First-principles data

Formula  Symmetry  Case  Theory  Remark  Result
Sc7NiI12  R-3  neutral I-on-Sc antisite (6-fold site), 40-atom cell  r²SCAN  -  average nearest-neighbor outward relaxation at the defect site 0.600 Å; max. displacement of host atoms 1.658 Å
(101)-oriented tetragonal AuAgIn4 surface  No. 123  3.8-Å-thick slab  HSE06  -  electron work function 4.0 eV
orthorhombic Mg3S2Se  No. 71  S-site P, 1 out of 18  r²SCAN  -  net spin magnetisation per cell 1 μB; maximum local spin moment 0.410 μB
(111)-oriented cubic Zr6In2N surface  No. 225  15.4-Å-thick slab  PBEsol  -  density of electronic states g(E) within roughly 0.2 eV on either side of the Fermi level 1.255 states/eV per atom
Pb4SnSTe4  Cm  As substituting for Te (site 4 of 4), 1 in 12  r2SCAN+rVV10  -  unit-cell parameter a 7.755 Å; cell parameter along the b axis 4.487 Å; c lattice constant 18.35 Å; ⟨dNN⟩ (dopant site, 6-fold coordination) 2.947 Å; atomic volume change ΔΩ/Ω0 -1.148 %
1T-TiTe2  P-3m1  Se substituting for Te, 1 in 18  BEEF-vdW  doubtful: it includes the strain energy of another functional's geometry  substitution energy -0.6 eV
YZnSn  P63/mmc  La substituting for Y (next to 6 Zn), 1 in 12  r²SCAN  -  unit-cell parameter a 4.465 Å; c lattice constant 16.28 Å; ⟨dNN⟩ (dopant site, 6-fold coordination) 3.029 Å; atomic volume change ΔΩ/Ω0 1.148 %
orthorhombic TiRu6Al5  No. 65  -  HSE06  doubtful: it includes the strain energy of another functional's geometry  formation energy from the elements -0.9 eV per atom
trigonal Au3InSb  No. 156  -  PBEsol  -  atomic volume 22 Å^3/atom
tetragonal Ba2IrZnN  No. 123  -  r²SCAN  -  density of electronic states g(E) within roughly 0.4 eV on either side of the Fermi level 0.493 states/eV per atom
V3RuRh4  Amm2  -  r²SCAN  doubtful: a missing or small moment may come from starting with too little spin, or none  density of electronic states g(E) within roughly 0.4 eV on either side of the Fermi level 0.964 states/eV per atom
(001)-oriented orthorhombic KZrF5 surface  No. 71  9.1-Å-thick slab  HSE06  -  ionisation energy 11.1 eV
FeCoNi10  C2/m  -  MACE-MPA-0 (machine-learned potential)  -  atomic volume 11 Å^3/atom
(100)-oriented orthorhombic Ca2Ni2Zn surface  No. 71  4.1-Å-thick slab  rev-vdW-DF2  doubtful: it includes the strain energy of another functional's geometry  surface formation energy 1.0 J/m2
tetragonal MgTi4O8  No. 119  neutral native Ti interstitial, 26 atoms per supercell  HSE06  doubtful: a missing or small moment may come from starting with too little spin, or none  density of electronic states g(E) within roughly 0.4 eV on either side of the Fermi level 0.145 states/eV per atom
orthorhombic ordered Cs0.5Rb0.5AuO  No. 71  -  PBEsol  -  calculated band gap 1.3 eV
(100)-oriented monoclinic AuCu2In4 surface  No. 12  3.6-Å-thick slab  r²SCAN  -  surface formation energy 0.9 J/m2
tetragonal Mn2FeSi  No. 139  neutral vacancy on the Si sublattice, 32 atoms per supercell, pure elements as reference  r²SCAN  doubtful: the cell may not be fully relaxed  energy of formation 3.4 eV
(11-20)-oriented rhombohedral TiIr2RhAl4 surface  No. 166  8.5-Å-thick slab  r²SCAN  not the ground state  net spin moment 0.0 Bohr magnetons per atom
Hf2CrSi2  P4/mbm  -  SevenNet-0 (machine-learned potential)  -  formation energy from the elements -0.7 eV per atom
monoclinic ordered Al0.75In0.25S  No. 6  -  PBEsol  -  mass per unit volume 3.200 g cm⁻³; average nearest-neighbor distance 2.335 Å; unit-cell parameter a 4.579 Å; cell parameter along the b axis 3.681 Å; c lattice constant 9.975 Å; angle between the a and c axes of the conventional cell 90.74 deg
orthorhombic Ga2AlN2P  No. 44  neutral vacancy on the Al sublattice, 30 atoms per supercell  r²SCAN  doubtful  calculated largest energy gap near the Fermi level 0.760 eV
orthorhombic Ba2PdCu3Sb4  No. 21  -  PBEsol  doubtful  density of electronic states g(E) within roughly 0.4 eV on either side of the Fermi level 0.368 states/eV per atom
trigonal Ba3TaTi2O9  No. 164  -  r²SCAN  -  atomic volume 13 Å^3/atom
monoclinic ordered GeMgS1.5Te0.5  No. 8  -  B3LYP  -  calculated band gap 1.8 eV
tetragonal Sc2CuSe4  No. 141  Se-site Br, 1 out of 16  HSE06  -  density of electronic states g(E) within roughly 0.4 eV on either side of the Fermi level 0.332 states/eV per atom
(11-20)-oriented rhombohedral ordered MgS0.5Te0.5 surface  No. 160  6.4-Å-thick slab  HSE06  -  calculated band gap 3.3 eV
(100)-oriented tetragonal BaZn2AsSb surface  No. 129  9.7-Å-thick slab  HSE06  -  calculated band gap 0.0 eV
(11-20)-oriented rhombohedral ordered Cd0.5Hg0.5O surface  No. 166  3.5-Å-thick slab  TPSS  -  ionisation energy 5.7 eV
tetragonal Rb2TeCl4I2  No. 87  -  TASK  -  average electron effective mass 0.95 m0
cubic TaMn  No. 221  -  r2SCAN+rVV10  -  atomic volume 14 Å^3/atom
BeCd3S4  I-42m  -  HSE06  -  calculated largest energy gap near the Fermi level 2.719 eV; calculated energy separation between the highest filled and lowest empty states 2.719 eV